{"compound": "Nb₂N", "space_group": "#162", "system": "Co interstitial (Coᵢ)", "method": "r2SCAN", "remark": "not checked against measurements", "impurity formation energy of Co with μ_Co = E_bulk(Co) [eV]": 3.51}
{"compound": "an extra Mo atom in amorphous SiO2", "system": "charge +2, Fermi level at mid-gap, mean over cells' lowest sites", "method": "HSE06 on r2SCAN geometries", "remark": "not checked against measurements; a learned potential made the glass", "dissolution energy with respect to a free Mo atom [eV]": -0.95}